Calculated properties

According to r²SCAN with spin–orbit coupling, negative charge carriers (e⁻) in TmMgGa (P6̄2m) (remark: The undoped crystal's own electrons and holes change the coefficient by 10 μV/K or more up to 10²¹ per cm³ at 300 K, up to 10²¹ at 600 K and up to 10²¹ at 900 K, and the second set's often at heavier doping and lower temperature too. Those values hang on the overlap, and on giving electrons and holes the same relaxation time. r2SCAN can close a real gap. In the DFT code and without spin-orbit coupling, HSE06 gives these bands no gap) has a highest power factor over relaxation time (300 K) of 4.6 ×10¹⁰ W/(m K² s), a highest power factor over relaxation time (600 K) of 17 ×10¹⁰ W/(m K² s) and a highest power factor over relaxation time (900 K) of 28 ×10¹⁰ W/(m K² s).
According to r²SCAN with spin–orbit coupling, positive charge carriers (holes) in ordered BeSe₀.₅S₀.₅ (I4̄2d) has a highest power factor over relaxation time (300 K) of 10 ×10¹⁰ W/(m K² s), a highest power factor over relaxation time (600 K) of 37 ×10¹⁰ W/(m K² s) and a highest power factor over relaxation time (900 K) of 71 ×10¹⁰ W/(m K² s).
At the r²SCAN with spin–orbit coupling level, negative charge carriers (e⁻) in ZrNI (zirconium nitride iodide) (R3̄m) (remark: The undoped crystal's own electrons and holes change the coefficient by 10 μV/K or more up to 10¹⁸ per cm³ at 600 K and up to 10¹⁹ at 900 K, and the second set's often at heavier doping and lower temperature too. Those values hang on the gap, and on giving electrons and holes the same relaxation time. r2SCAN usually makes a gap too narrow. HSE06 gives these bands a gap of 1.07 eV) shows a highest power factor over relaxation time (300 K) of 12 ×10¹⁰ W/(m K² s), a highest power factor over relaxation time (600 K) of 23 ×10¹⁰ W/(m K² s) and a highest power factor over relaxation time (900 K) of 35 ×10¹⁰ W/(m K² s).
At the r²SCAN with spin–orbit coupling level, negative charge carriers (e⁻) in Cu₂HgGeTeSe₃ (Cm) (remark: The undoped crystal's own electrons and holes change the coefficient by 10 μV/K or more up to 10¹⁹ per cm³ at 300 K, up to 10¹⁹ at 600 K and up to 10²⁰ at 900 K, and the second set's often at heavier doping and lower temperature too. Those values hang on the overlap, and on giving electrons and holes the same relaxation time. r2SCAN can close a real gap. HSE06 gives these bands a gap of 0.38 eV) shows a highest power factor over relaxation time (with a coefficient of at least 100 microvolt per K, 900 K) of 18 ×10¹⁰ W/(m K² s).
According to r²SCAN with spin–orbit coupling, electrons in ZnS2 (Pa-3) has a highest power factor over relaxation time (300 K) of 25 ×10¹⁰ W/(m K² s), a highest power factor over relaxation time (600 K) of 61 ×10¹⁰ W/(m K² s) and a highest power factor over relaxation time (900 K) of 83 ×10¹⁰ W/(m K² s).
At the HSE06 with spin–orbit coupling level, electrons in Ag2HgSnSeS3 (Cm) shows a highest power factor over relaxation time (300 K) of 1.3 ×10¹⁰ W/(m K² s), a highest power factor over relaxation time (600 K) of 3.7 ×10¹⁰ W/(m K² s) and a highest power factor over relaxation time (900 K) of 6.7 ×10¹⁰ W/(m K² s).
According to r²SCAN with spin–orbit coupling, negative charge carriers (e⁻) in Na₂[B(OH)₄]Cl (P4/nmm) has a highest power factor over relaxation time (300 K) of 2.9 ×10¹⁰ W/(m K² s), a highest power factor over relaxation time (600 K) of 8.1 ×10¹⁰ W/(m K² s) and a highest power factor over relaxation time (900 K) of 15 ×10¹⁰ W/(m K² s).
According to r²SCAN with spin–orbit coupling, electrons in Cu3NbTe3S (R3m) (remark: The undoped crystal's own electrons and holes change the coefficient by 10 μV/K or more up to 10¹⁸ per cm³ at 900 K, and the second set's often at heavier doping and lower temperature too. Those values hang on the gap, and on giving electrons and holes the same relaxation time. r2SCAN usually makes a gap too narrow. HSE06 gives these bands a gap of 1.39 eV) has a highest power factor over relaxation time (300 K) of 13 ×10¹⁰ W/(m K² s), a highest power factor over relaxation time (600 K) of 27 ×10¹⁰ W/(m K² s) and a highest power factor over relaxation time (900 K) of 34 ×10¹⁰ W/(m K² s).
According to r²SCAN with spin–orbit coupling, positive charge carriers (holes) in ordered Sn₀.₇₅Ge₀.₂₅Te (R3m) (remark: The undoped crystal's own electrons and holes change the coefficient by 10 μV/K or more up to 10¹⁸ per cm³ at 300 K, up to 10¹⁹ at 600 K and up to 10¹⁹ at 900 K, and the second set's often at heavier doping and lower temperature too. Those values hang on the gap, and on giving electrons and holes the same relaxation time. r2SCAN usually makes a gap too narrow. HSE06 gives these bands a gap of 0.17 eV) has a highest power factor over relaxation time (300 K) of 23 ×10¹⁰ W/(m K² s), a highest power factor over relaxation time (600 K) of 58 ×10¹⁰ W/(m K² s) and a highest power factor over relaxation time (900 K) of 92 ×10¹⁰ W/(m K² s).
At the r²SCAN with spin–orbit coupling level, negative charge carriers (e⁻) in Ca₃V₂O₈ (calcium orthovanadate) (R3̄m) shows a highest power factor over relaxation time (300 K) of 15 ×10¹⁰ W/(m K² s), a highest power factor over relaxation time (600 K) of 20 ×10¹⁰ W/(m K² s) and a highest power factor over relaxation time (900 K) of 21 ×10¹⁰ W/(m K² s).
According to r²SCAN with spin–orbit coupling, positive charge carriers (holes) in K₂CaV₂O₇ (P1̄) (remark: The holes are so heavy that they may hop rather than move in bands, which the calculation assumes) has a highest power factor over relaxation time (300 K) of 4.8 ×10¹⁰ W/(m K² s), a highest power factor over relaxation time (600 K) of 5.4 ×10¹⁰ W/(m K² s) and a highest power factor over relaxation time (900 K) of 5.2 ×10¹⁰ W/(m K² s).
At the r²SCAN with spin–orbit coupling level, positive charge carriers (holes) in Ag₂CdSiSe₂S₂ (C2) (remark: The undoped crystal's own electrons and holes change the coefficient by 10 μV/K or more up to 10¹⁸ per cm³ at 900 K, and the second set's often at heavier doping and lower temperature too. Those values hang on the gap, and on giving electrons and holes the same relaxation time. r2SCAN usually makes a gap too narrow. HSE06 gives these bands a gap of 1.70 eV) shows a highest power factor over relaxation time (300 K) of 9.4 ×10¹⁰ W/(m K² s), a highest power factor over relaxation time (600 K) of 24 ×10¹⁰ W/(m K² s) and a highest power factor over relaxation time (900 K) of 36 ×10¹⁰ W/(m K² s).
At the r²SCAN with spin–orbit coupling level, negative charge carriers (e⁻) in InOBr (indium oxybromide) (Pmmn) shows a highest power factor over relaxation time (300 K) of 2.2 ×10¹⁰ W/(m K² s), a highest power factor over relaxation time (600 K) of 6.0 ×10¹⁰ W/(m K² s) and a highest power factor over relaxation time (900 K) of 11 ×10¹⁰ W/(m K² s).
According to HSE06 with spin–orbit coupling, holes in CaYAlO4 (I4mm) has a highest power factor over relaxation time (300 K) of 10 ×10¹⁰ W/(m K² s), a highest power factor over relaxation time (600 K) of 30 ×10¹⁰ W/(m K² s) and a highest power factor over relaxation time (900 K) of 53 ×10¹⁰ W/(m K² s).
At the HSE06 with spin–orbit coupling level, holes in BaGa2(P2O7)2 (P-1) shows a highest power factor over relaxation time (300 K) of 8.7 ×10¹⁰ W/(m K² s), a highest power factor over relaxation time (600 K) of 10 ×10¹⁰ W/(m K² s) and a highest power factor over relaxation time (900 K) of 10 ×10¹⁰ W/(m K² s).
According to r²SCAN with spin–orbit coupling, positive charge carriers (holes) in β-arsenic telluride (R3̄m) (remark: The undoped crystal's own electrons and holes change the coefficient by 10 μV/K or more up to 10¹⁸ per cm³ at 300 K, up to 10¹⁹ at 600 K and up to 10²⁰ at 900 K, and the second set's often at heavier doping and lower temperature too. Those values, of which some even have their sign reversed, hang on the gap, and on giving electrons and holes the same relaxation time. r2SCAN usually makes a gap too narrow. HSE06 gives these bands a gap of 0.38 eV) has a highest power factor over relaxation time (with a coefficient of at least 100 microvolt per K, 300 K) of 14 ×10¹⁰ W/(m K² s).
At the HSE06 with spin–orbit coupling level, negative charge carriers (e⁻) in ordered Mg₀.₂₅Cd₀.₇₅Te (P4̄3m) shows a highest power factor over relaxation time (300 K) of 1.4 ×10¹⁰ W/(m K² s), a highest power factor over relaxation time (600 K) of 3.8 ×10¹⁰ W/(m K² s) and a highest power factor over relaxation time (900 K) of 6.9 ×10¹⁰ W/(m K² s).
According to r²SCAN with spin–orbit coupling, positive charge carriers (holes) in CuGaGeS₄ (I4̄) has a highest power factor over relaxation time (300 K) of 36 ×10¹⁰ W/(m K² s), a highest power factor over relaxation time (600 K) of 59 ×10¹⁰ W/(m K² s) and a highest power factor over relaxation time (900 K) of 61 ×10¹⁰ W/(m K² s).
According to r²SCAN with spin–orbit coupling, electrons in Ga3PTe3 (Cm) (remark: The undoped crystal's own electrons and holes change the coefficient by 10 μV/K or more up to 10¹⁸ per cm³ at 300 K, up to 10¹⁹ at 600 K and up to 10²⁰ at 900 K, and the second set's often at heavier doping and lower temperature too. Those values hang on the gap, and on giving electrons and holes the same relaxation time. r2SCAN usually makes a gap too narrow. HSE06 gives these bands a gap of 0.38 eV) has a highest power factor over relaxation time (with a coefficient of at least 100 microvolt per K, 300 K) of 6.9 ×10¹⁰ W/(m K² s).
According to HSE06 with spin–orbit coupling, negative charge carriers (e⁻) in Li₄NCl (R3̄m) has a highest power factor over relaxation time (300 K) of 8.7 ×10¹⁰ W/(m K² s), a highest power factor over relaxation time (600 K) of 26 ×10¹⁰ W/(m K² s) and a highest power factor over relaxation time (900 K) of 51 ×10¹⁰ W/(m K² s).
According to r²SCAN with spin–orbit coupling, positive charge carriers (holes) in Bi₆TeO₁₂ (R3̄) has a highest power factor over relaxation time (300 K) of 13 ×10¹⁰ W/(m K² s), a highest power factor over relaxation time (600 K) of 22 ×10¹⁰ W/(m K² s) and a highest power factor over relaxation time (900 K) of 25 ×10¹⁰ W/(m K² s).
According to r²SCAN with spin–orbit coupling, positive charge carriers (holes) in Ba₂HfTiO₆ (P4mm) has a highest power factor over relaxation time (300 K) of 13 ×10¹⁰ W/(m K² s), a highest power factor over relaxation time (600 K) of 30 ×10¹⁰ W/(m K² s) and a highest power factor over relaxation time (900 K) of 53 ×10¹⁰ W/(m K² s).
At the hybrid DFT (HSE06) level, holes in KPrO2 (R-3m) shows a highest power factor over relaxation time (300 K) of 52 ×10¹⁰ W/(m K² s), a highest power factor over relaxation time (600 K) of 60 ×10¹⁰ W/(m K² s) and a highest power factor over relaxation time (900 K) of 60 ×10¹⁰ W/(m K² s).
At the r²SCAN with spin–orbit coupling level, electrons in AgRhF4 (P21/c) (remark: The undoped crystal's own electrons and holes change the coefficient by 10 μV/K or more up to 10¹⁸ per cm³ at 600 K and up to 10¹⁹ at 900 K, and the second set's often at heavier doping and lower temperature too. Those values hang on the gap, and on giving electrons and holes the same relaxation time. r2SCAN usually makes a gap too narrow. HSE06 gives these bands a gap of 2.27 eV) shows a highest power factor over relaxation time (300 K) of 9.9 ×10¹⁰ W/(m K² s), a highest power factor over relaxation time (600 K) of 22 ×10¹⁰ W/(m K² s) and a highest power factor over relaxation time (900 K) of 31 ×10¹⁰ W/(m K² s).